DFT results

PET-OMAD-S (machine-learned potential) predicts that GaInS3 [P6_1] has a volume of 23.3 Å³ per atom.
r²SCAN predicts that Cu2ZnTiTe4 [Aem2] has a volume of 27.6 Å³ per atom.
GGA-PBEsol gives RuNi2Pt12 [I4/m] a volume of 14.4 Å³ per atom.
r²SCAN predicts that MgZnC [P4222] has a volume of 12.2 Å³ per atom.